DFT results

CrTi5N6 (space group C2/m) was studied in DFT (PBEsol) (remark: not the ground state), where its density of states within about 0.4 eV of the Fermi level equals 0.498 states/eV per atom, its spin polarisation near the Fermi level equals 14.45 %, its shear modulus (Hill average) equals 185.3 GPa, its Young's modulus (Hill average) equals 457.7 GPa, its largest spin moment on one atom equals 1.770 μB and its Poisson's ratio (Hill average) equals 0.235. Within hybrid DFT (HSE06), ZnLaSi (space group F222) is found to have a density of states within about 0.4 eV of the Fermi level of 0.444 states/eV per atom. Within WC, neutral Nb_Ta (site 1 of 2) in Nb5Ta2HfN8 (space group P1) (calculated in a cell of 32 atoms) is found to have a density of states within about 0.4 eV of the Fermi level of 0.261 states/eV per atom. Ga_Al (next to 5 Al) in Al6RhBa (space group P4/mmm) (site fraction 1/24) was studied in DFT (PBEsol), where its density of states within about 0.4 eV of the Fermi level equals 0.379 states/eV per atom.